DFT results

When K3U3VSe8 (R-3m) is calculated with r2SCAN+rVV10, the magnitude of the U spin magnetic moment with spin-orbit coupling is 2.15 μB, the magnitude of the V spin magnetic moment with spin-orbit coupling is 2.45 μB and the total spin magnetic moment with spin-orbit coupling is 9.67 μB per formula unit.

When Rb5Hg2F12 (C2/m) is calculated with DFT-r2SCAN, the magnitude of the Hg spin magnetic moment with spin-orbit coupling is 0.16 μB and the total spin magnetic moment with spin-orbit coupling is 2.98 μB per formula unit.

We ran DFT-r2SCAN on AuNpN (P4/nmm) and found that its magnitude of the Np spin magnetic moment with spin-orbit coupling is 2.45 μB, its magnitude of the N spin magnetic moment with spin-orbit coupling is 0.18 μB and its total spin magnetic moment with spin-orbit coupling is 2.79 μB per formula unit.

We ran r2SCAN+U on CrAm2SbO7 (Imma) and found that its magnitude of the Cr spin magnetic moment with spin-orbit coupling is 2.49 μB, its magnitude of the Am spin magnetic moment with spin-orbit coupling is 5.15 μB and its total spin magnetic moment with spin-orbit coupling is 8.70 μB per formula unit.

We ran DFT-r2SCAN on Co4Ir3 (I4/mmm) and found that its magnitude of the Co spin magnetic moment with spin-orbit coupling is 2.10 μB.

We ran DFT-r2SCAN on YbFe6Ge6 (P6/mmm) and found that its magnitude of the Fe spin magnetic moment with spin-orbit coupling is 2.55 μB.

When CsCrTeO6 (P312) is calculated with DFT-r2SCAN, the magnitude of the Cr spin magnetic moment with spin-orbit coupling is 0.94 μB.

When Ac2NiMnO6 (C2/m) is calculated with r2SCAN+U, the magnitude of the Ni spin magnetic moment with spin-orbit coupling is 1.63 μB, the magnitude of the Mn spin magnetic moment with spin-orbit coupling is 2.75 μB and the total spin magnetic moment with spin-orbit coupling is 5.00 μB per formula unit.

We ran DFT-r2SCAN on Am2SiO4(CO3) (P-1) and found that its magnitude of the Am spin magnetic moment with spin-orbit coupling is 5.30 μB and its total spin magnetic moment with spin-orbit coupling is 11.67 μB per formula unit.

When CrIrTe (Cmcm) is calculated with r2SCAN+rVV10, the magnitude of the Cr spin magnetic moment with spin-orbit coupling is 2.49 μB.

We ran r2SCAN+rVV10 on Na4Y3USe8 (R-3m) and found that its magnitude of the U spin magnetic moment with spin-orbit coupling is 2.46 μB.

When Li3Sc2NpS6 (C2/m) is calculated with DFT-r2SCAN, the magnitude of the Np spin magnetic moment with spin-orbit coupling is 3.38 μB.

We ran r2SCAN+rVV10 on EuBi2 (I41/amd) and found that its magnitude of the Eu spin magnetic moment with spin-orbit coupling is 6.84 μB.

We ran DFT-r2SCAN on CaBi2RhO6 (P21/c) and found that its magnitude of the Rh spin magnetic moment with spin-orbit coupling is 0.42 μB and its total spin magnetic moment with spin-orbit coupling is 0.96 μB per formula unit.

We ran r2SCAN+rVV10 on FeTaTe5 (Cmcm) and found that its magnitude of the Fe spin magnetic moment with spin-orbit coupling is 2.43 μB.

We ran DFT-r2SCAN on TlPu3F10 (C2/m) and found that its magnitude of the Pu spin magnetic moment with spin-orbit coupling is 4.22 μB and its total spin magnetic moment with spin-orbit coupling is 14.55 μB per formula unit.

When Fe2Ni5Pt4 (C2/m) is calculated with DFT-r2SCAN, the magnitude of the Fe spin magnetic moment with spin-orbit coupling is 3.27 μB, the magnitude of the Ni spin magnetic moment with spin-orbit coupling is 0.85 μB, the magnitude of the Pt spin magnetic moment with spin-orbit coupling is 0.30 μB and the total spin magnetic moment with spin-orbit coupling is 11.35 μB per formula unit.

We ran DFT-r2SCAN on YbReSi2O7 (C2) and found that its magnitude of the Yb spin magnetic moment with spin-orbit coupling is 0.34 μB and its magnitude of the Re spin magnetic moment with spin-orbit coupling is 1.25 μB.

When KLiPu2Cl8 (P2/m) is calculated with r2SCAN+U, the magnitude of the Pu spin magnetic moment with spin-orbit coupling is 4.53 μB.

When HgPaI6 (C2/m) is calculated with r2SCAN+rVV10, the magnitude of the Pa spin magnetic moment with spin-orbit coupling is 0.90 μB and the total spin magnetic moment with spin-orbit coupling is 0.92 μB per formula unit.

When TlCuScBr6 (C2) is calculated with r2SCAN+U+rVV10, the magnitude of the Cu spin magnetic moment with spin-orbit coupling is 0.47 μB.

We ran DFT-r2SCAN on K3PbCu2F9 (P-3m1) and found that its magnitude of the Cu spin magnetic moment with spin-orbit coupling is 0.74 μB and its total spin magnetic moment with spin-orbit coupling is 1.99 μB per formula unit.

When MgMn3Te4 (P-4m2) is calculated with r2SCAN+rVV10, the magnitude of the Mn spin magnetic moment with spin-orbit coupling is 4.34 μB.

We ran r2SCAN+rVV10 on K2AmCl6 (P21/c) and found that its magnitude of the Am spin magnetic moment with spin-orbit coupling is 4.85 μB and its total spin magnetic moment with spin-orbit coupling is 4.85 μB per formula unit.